Calculated properties

At the r²SCAN level, SrPdSn3 in I4mm shows a small-sphere absorption in water over the 400–700 nm range of 13 μm²/μm³ and a small-sphere absorption in water over the 700–1350 nm range of 5.7 μm²/μm³.

According to r²SCAN, BaMgAgGe2 in I-4m2 has a small-sphere absorption in water over the 400–700 nm range of 15 μm²/μm³ and a small-sphere absorption in water over the 700–1350 nm range of 8.6 μm²/μm³.

At the r²SCAN level, Ti3Ni2Ru in P4/mmm shows a small-sphere absorption in water over the 400–700 nm range of 9.5 μm²/μm³ and a small-sphere absorption in water over the 700–1350 nm range of 6.3 μm²/μm³.

At the r²SCAN level, Mg4Au3Bi in No. 166 shows a small-sphere absorption in water over the 400–700 nm range of 16 μm²/μm³ and a small-sphere absorption in water over the 700–1350 nm range of 2.7 μm²/μm³.

At the r²SCAN level, Zr2Pd2Cu2InGa in P-4m2 shows a small-sphere absorption in water over the 400–700 nm range of 14 μm²/μm³ and a small-sphere absorption in water over the 700–1350 nm range of 5.4 μm²/μm³.

According to r²SCAN, ErNiIn in No. 189 has a small-sphere absorption in water over the 400–700 nm range of 15 μm²/μm³ and a small-sphere absorption in water over the 700–1350 nm range of 6.4 μm²/μm³.

At the r²SCAN level, ScZr2Rh5 in Pbam shows a small-sphere absorption in water over the 400–700 nm range of 11 μm²/μm³ and a small-sphere absorption in water over the 700–1350 nm range of 4.3 μm²/μm³.

At the r²SCAN level, Mg2HfTiRh4 in No. 123 shows a small-sphere absorption in water over the 400–700 nm range of 15 μm²/μm³ and a small-sphere absorption in water over the 700–1350 nm range of 5.0 μm²/μm³.